r2SCAN gives GaN [F-43m] (in tension along [110], other stresses relaxed) an interatomic distance of the most elongated Ga-N neighbor pair at 0% strain in tension of 1.950 Å, an interatomic distance of the most elongated Ga-N neighbor pair at 1% strain in tension of 1.956 Å, an interatomic distance of the most elongated Ga-N neighbor pair at 2.5% strain in tension of 1.966 Å, an interatomic distance of the most elongated Ga-N neighbor pair at 5% strain in tension of 1.982 Å, an interatomic distance of the most elongated Ga-N neighbor pair at 7.5% strain in tension of 2.000 Å and an interatomic distance of the most elongated Ga-N neighbor pair at 10% strain in tension of 2.020 Å.